First-principles data

decomposition of surface-bound MoOF₄ to surface-bound MoF₄ and O on Mo(110) with 14.3 coadsorbed Al atoms per nm², A = 1.12 nm²; harmonic transition-state theory on r2SCAN+rVV10//rev-vdW-DF2 (remark: the same calculation in rev-vdW-DF2 missed its lab check on clean surfaces' barriers; the barrier may be far too high, as the path may not begin at the reactant's lowest pose; the barrier may be far too high, as the top wasn't joined to the reactant; no saddle, as the path falls straight to the products; may be too fast, as any rise to the separated fragments isn't counted); log10 of the reaction probability per gas-surface collision at 300 °C 0.0
near-interfacial V_O defect with one N atom added, a-ZrO₂ on a-SiO₂, d_int = 0.3 Å (in a-ZrO₂, from interface #1); HSE06 (remark: one site in one model; the defect moves or rebonds away from this site; this method missed its lab check); a_iso (14N, atom with the most spin, q = +2) 33.6 MHz
amorphous mixed oxide of indium, gallium and zinc in the atomic proportions 1:4:1, Zn atom (bonded to 4 O; to 5 O without the defect; 3.63 Å from the defect) at an O vacancy holding two H (charge +2; as one H on metal and a hydroxyl; the missing O was bonded to 3 Ga; nearest metals Ga at 1.5 Å, Zn at 2.9 Å, Ga at 3.0 Å, Ga at 3.0 Å and Ga at 3.0 Å); r2SCAN (remark: not checked against measurements; a learned potential made the glass; includes a lasting rearrangement of the glass; without the cell's charged background, about 0.2 eV higher per unit of positive charge; with the core hole its sign may differ); initial-state Zn 1s binding energy relative to the average for zinc in the defect-free film -0.08 eV; Zn 1s binding energy shift in the initial-state approximation, relative to the same atom without the defect 0.04 eV
substrate-free Hf₀.₅Zr₀.₅O₂ film with a thickness of 6 cation layers, cut parallel to the (001) plane of the polar Pca21 crystal, clean slab, c as the polar axis, Hf layers alternating with Zr layers, sides named by the initial, as-cut polarization; PBEsol on r2SCAN+rVV10 geometries (remark: not checked against measurements; the film left that phase as it relaxed, and what it became depends on the search); vacuum level on the side the polarization points toward minus that on the opposite side 0.00 eV
wurtzite AlN (space group P63mc), interstitial Ni, charge +1, 1 unpaired electron, no free-carrier scattering, 1e20 defects/cm³; r2SCAN + T-matrix and Boltzmann transport (remark: this method missed its lab check on dopants that give free carriers; the defect's scattering is probably a little low; leaves out scattering by the defect's spin or reorientation); mean inverse phonon lifetime at 2 THz from defect-induced force-constant changes alone 2.8 ns⁻¹; mean inverse phonon lifetime at 3 THz from defect-induced force-constant changes alone 23 ns⁻¹; mean inverse phonon lifetime at 4 THz from defect-induced force-constant changes alone 100 ns⁻¹; mean inverse phonon lifetime at 6 THz from defect-induced force-constant changes alone 120 ns⁻¹; mean inverse phonon lifetime at 8 THz from defect-induced force-constant changes alone 120 ns⁻¹; mean inverse phonon lifetime at 12 THz from defect-induced force-constant changes alone 150 ns⁻¹
the reaction [CH3][N]1[Si]2[N]([CH3])[C]12[CH3]* → cyclo[C(CH3)(NCH3)N(CH3)Si]* on Ni(111); optB88-vdW//rev-vdW-DF2 (remark: not checked against measurements; a bond is so stretched that an adsorbate may be little more than its pieces); ΔE of reaction with adsorbates at infinite separation 0.78 eV
amorphous mixed oxide of indium, gallium and zinc in the atomic proportions 2:3:1, O atom (bonded to 3 In and 1 Ga at 1.97 to 2.49 Å), quenched structure 7, no defects; r2SCAN with semicore states (remark: such values missed their lab check; a learned potential made the glass); electric quadrupole coupling constant C_Q of the O-17 nucleus -2.09 MHz
cyclopentadienylcobalt dicarbonyl on clean Pt(111), associative (non-dissociative) adsorption at 0.94 nm⁻²; vdW-DF2 (remark: the same calculation in r2SCAN+rVV10 missed its lab check); E_ads (negative for stable adsorption) -1.74 eV
cubic CoSi (space group P2₁3, no. 198), B20 structure, loaded in tension along [110] under uniaxial stress; RPBE; true tensile stress σ at ε = 1% 2.78 GPa; true tensile stress σ at ε = 2.5% 6.60 GPa; true tensile stress σ at ε = 5% 12.0 GPa; true tensile stress σ at ε = 7.5% 16.5 GPa; true tensile stress σ at ε = 10% 20.0 GPa; true tensile stress σ at ε = 12.5% 22.5 GPa
the reaction SiH3Cl* → SiH3* + Cl* on Si-terminated PtSi(011) (axes b < a < c) precovered with 15.8 Si per nm², 1.58 nm² cell; RPBE//rev-vdW-DF2 (remark: the search may have missed a lower arrangement of the layer; the reactant is unbound in this method, so this means little); E_a from the adsorbed reactant 0.50 eV
cleavage of the In–N bond by aqueous HF₂⁻ in the In(NH₂)₂(NH₃)-NHIn(NH₂)₂(NH₃) cluster model of InN, pathway with the entering group first bound to the metal, at 1 M etchant with 3 more explicit waters; LC-ωPBE-D3(BJ)/SMD//B3LYP-D4 (remark: this method missed its lab check; the change with temperature is unreliable; the metal has fewer neighbors than in many solids, so may react far more easily than its film; the metal may hold too few waters; ωB97M-V's barriers on metals are below measured ones; forms with a further bridge, which can be much lower, were left out); base-10 logarithm of the per-bond Eyring rate in s⁻¹ at 80 °C and an etchant concentration of 1 mol L⁻¹ 5.0
a-SiO₂, 1.4 free OH per square nanometre, ligand transfer O* + GeF4 → O-GeF3* + F*, which hands F to a top Si atom (originally bonded to 4 O), cell area 1.45 nm²; ωB97M-V//r2SCAN+rVV10 (remark: not checked against measurements; one patch of a glass that a learned potential made; the site is in a strained three-membered ring; the surface is metastable, as it has a lower form); E_ads before reaction (negative = bound) -0.62 eV; product energy with respect to the separated reactants -2.06 eV
reaction Si(CH₃)(OH)₂-NHSiH₃ + HF + HCl (aq, Si-N cleavage, SiCN cluster model), associative reaction path, 1 M etchant as a preformed complex, 3 added explicit waters; PBE0-D3(BJ)/SMD//B3LYP-D4 (remark: this method missed its lab check); Gibbs free energy of the reactant complex relative to the separated reactants at 25 °C -3.9 kJ mol⁻¹; ΔG_TS1 referenced to the separate reactants (Si–F bond making and H transfer, T = 25 °C) 27.9 kJ mol⁻¹; Gibbs free energy of the intermediate (adduct) relative to the separated reactants at 25 °C -7.6 kJ mol⁻¹; relative free energy of the product complex (PC) at 25 °C, with the sum of the isolated reactants set to zero -76.8 kJ mol⁻¹
reaction Rh(acac)(cod)* → Rh(acac)* + cod* on Rh(211) precovered with 5.6 Al per nm², 1.78 nm² cell, acac: acetylacetonate, cod: 1,5-cyclooctadiene; rev-vdW-DF2 (remark: this method missed its lab check on clean surfaces' barriers); transition-state level on the energy profile, with the gas-phase reactant as zero -2.30 eV
a free-standing (0001) film of 4 cation layers cut from hexagonal (P-3m1) La2O3, indexed on a 3.9 × 3.9 × 6.1 Å cell, 2×2 cell, with 5 HF taken up on each face per 53 Å² cell; r2SCAN+rVV10 (remark: not checked against measurements; the film left that phase as it relaxed, and what it became depends on the search; the phase may yet survive in DFT); mean bond length of surface fluorine with 3 cation neighbours 2.49 Å; mean QTAIM charge of surface F with 3 nearest-neighbour cations -0.81 e; mean bond length of surface oxygen with 4 cation neighbours 2.57 Å; mean QTAIM charge of surface O with 4 nearest-neighbour cations -1.38 e; mean bond distance from surface OH to its 2 neighbouring cations 2.47 Å; average Bader charge per surface OH group with 2 cation neighbors -0.75 e
cyclo[CH(SiH₂)CHCHCHCH]* ⟶ (Cp)* + SiH₂* on CoSi₂(110) with mixed Co/Si termination; harmonic transition-state theory on rev-vdW-DF2 (remark: this method missed its lab check on barriers); log10(k_f/s⁻¹) at 200 °C 7.0; log10(k_f/s⁻¹) at 300 °C 8.2; log10(k_f/s⁻¹) at 400 °C 9.1; log10 of the reverse rate constant in s⁻¹ at 300 °C, per site at unit coverages 8.1
pristine tantalum (110) substrate, C atom (bonded to 2 O and C, and to Ta of the surface) of intact adsorbed acetic acid, 0.81 nm⁻² coverage; r2SCAN on r2SCAN+rVV10 geometries (remark: at best metastable, as a reacted form is lower); initial-state Bader charge of C (no core hole) 0.49 e; Bader charge of C with the core hole (hole charge included) -0.22 e; increase in the adsorbate's Bader electron population with the core hole (an overestimate of the charge transfer) 0.69
4H-SiC, complex formed by a chlorine-for-carbon substitution and a titanium-for-silicon substitution, lowest formation energy configuration for each q; r2SCAN (remark: not checked against measurements); (3+/2+) level relative to the valence band maximum 1.36 eV; rate of change with pressure of E_T − E_V for the (+3/+2) level 4 meV/GPa; pressure dependence of the (+3/+2) level depth below E_C, d(E_C − E_T)/dP -1 meV/GPa
amorphous In-Zn-O with In:Zn = 1:1, O atom (bonded to 4 In; 3.36 Å from the defect) at an O vacancy holding two H (charge +2; as one H on metal and a hydroxyl; the missing O was bonded to 2 In and 2 Zn; nearest metals Zn at 1.9 Å, In at 2.1 Å, Zn at 2.6 Å, In at 3.0 Å and In at 3.6 Å); r2SCAN (remark: such values missed their lab check; a learned potential made the glass); electric quadrupole coupling constant C_Q of the O-17 nucleus -2.41 MHz; η_Q 0.43
interstitial O in amorphous InGaZnO4 (cooled at 3 K/ps), mean over sites; DD-PBE0 + transition-state theory with r2SCAN prefactors (remark: a learned potential made the glass; not checked against measurements; it may sooner change its charge at some sites; a lower hop is often missed); log10 of the excess O²⁻ hopping rate in s⁻¹ over the lowest barrier, charge state -2, at 100 °C 2.5; log10 of the excess O²⁻ hopping rate in s⁻¹ over the lowest barrier, charge state -2, at 250 °C 5.4; log10 of the excess O²⁻ hopping rate in s⁻¹ over the lowest barrier, charge state -2, at 400 °C 7.0
chlorinated α-Al2O3(0001), with 5.1 terminal Cl and 5.1 bridging OH per nm², C atom (in C9H24HfN3; bonded to 3 H and N; one of 3 alike) of the adsorbed product of the step O-H* + Hf(NEtMe)4 → O-Hf(NEtMe)3* + HNEtMe, coverage 0.73 per nm²; r2SCAN ΔSCF on r2SCAN+rVV10 geometries (remark: its lab check passed, but had no case like this; the product may have lower forms); binding energy E_b of the carbon 1s level with respect to the vacuum level of the surface without adsorbates (calibrated to one measured line) 292.17 eV
amorphous Ga-Zn-O with Ga:Zn = 5:1, O atom (bonded to 1 Ga and 2 Zn at 1.86 to 1.93 Å), quenched structure 4, no defects; LAK on r2SCAN geometries (remark: such values missed their lab check; a learned potential made the glass); electric quadrupole coupling constant C_Q of the O-17 nucleus 4.97 MHz
Si-I, bismuth-vacancy complex, charge 0, spin 1/2, about Cs symmetry, nucleus: Si with 3 Si at 2.34 to 2.35 Å and 1 Bi at 2.71 Å, 4.52 Å from the atom with the most spin, mean of 2 alike; DD-PBE0 on HSE06 geometries (remark: the ground state is unsure; may be spin-contaminated; the isotropic part lacks core polarization); ²⁹Si isotropic hf coupling (A_xx + A_yy + A_zz)/3 -34.6 MHz; b(²⁹Si) (A∥ = a + 2b) -9.52 MHz
single Cr atom adsorbed on monolayer MoSe₂; r2SCAN+rVV10 (remark: this method missed its lab check on metal adatoms); atomic adsorption energy with respect to the isolated atom (negative means binding) -1.152 eV
orthorhombic NiSi (space group Pnma, no. 62), iodine interstitial, I kicks out one Si and occupies its site, I2 partial pressure of 1 bar, neglecting compound formation; r2SCAN (remark: not checked against measurements; the lowest interstitial has a host atom off its site, which may take a high barrier to reach; the small cell strains the interstitial, raising its energy); log₁₀ c_eq (dissolved I atoms per host atom, T = 100 °C) -98.5; log₁₀ c_eq (dissolved I atoms per host atom, T = 400 °C) -56.8; log₁₀ c_eq (dissolved I atoms per host atom, T = 800 °C) -37.4
α-quartz GeO₂, complex formed by a germanium vacancy and a hydrogen interstitial, charge 0, spin 1/2, about C1 symmetry, nucleus: O with 2 Ge at 1.74 to 1.75 Å, 2.9 Å from the atom with the most spin; r2SCAN on HSE06 geometries (remark: in a test radical the isotropic part was over 25% off the all-electron value); isotropic hyperfine parameter a for ¹⁷O -10.9 MHz; axial component of the ¹⁷O hyperfine tensor, (A∥ − A_iso)/2 -3.59 MHz
pristine Ru(0001) slab, gain peak (mostly the antisymmetric C-H stretch of CH3 bonded to N; the lower in wavenumber of 2 such) in the infrared difference spectrum (after less before, reacting groups only, field normal to the surface, 20 cm-1 line width) of the step Ti(NMe2)4 → Ti(NMe2)3* + NMe2*, simulation cell of 1.0 nm²; r2SCAN+rVV10 (remark: not checked against measurements; the product may have lower forms); height-matched single-line IR intensity gained per simulation cell 71 km/mol
ZnTe (space group F-43m), Sc on Zn's site, net spin 0 μB at charge +1 and 1 μB at charge 0; DD-r2SCAN (remark: such values missed their lab check); vertical emission energy for radiative capture of an electron by the defect in charge state +1 0.53 eV; vertical photoionisation energy for electron release from charge state 0 0.89 eV; vertical optical emission energy, defect to valence band, charge 0 before capture 1.60 eV; E_abs for hole photoemission to the valence band from q = +1 (vertical) 1.96 eV
beta-Ga₂O₃ (space group C2/m, no. 12), complex formed by a beryllium-for-gallium substitution and an iron-for-gallium substitution, lowest formation energy configuration for each q; r2SCAN (remark: not checked against measurements); relaxation volume in charge state 0 -6.4 Å³
bare anatase TiO2(001), etch step SF4(g) → F (on 1 Ti) + SF3 (on 1 O), with the surface's Ti-O parted (SF4 breaking its S-F bond), 1.28 nm² cell; r2SCAN+rVV10 (remark: the surface is metastable, as it has a lower form); ΔZPE of reaction (separated reactants → product) 0.03 eV
INT2 for Sn–O bond cleavage in Sn(OH)-OSnOH (SnO cluster model) by aqueous HF₂⁻, 3 further explicit waters, etchant at 1 mol/L, a path on which the metal first binds the new group; at this point: with the bond whole and a new group other than water on the metal; B3LYP-D4/C-PCM; Sn–O(leaving group) distance 2.182 Å
C_O with added F near the a-Al₂O₃/a-InGaZnO₄ interface, d_int = 6.3 Å (in a-InGaZnO₄, from interface #2); r2SCAN (remark: one site in one model; the glass itself may hold the carrier; includes a wider rearrangement of the stack; its depth differs with its charge; the same calculation in HSE06 missed its lab check); thermodynamic charge-state transition energy (+5/+3) measured from the valence band top of amorphous InGaZnO₄ 1.22 eV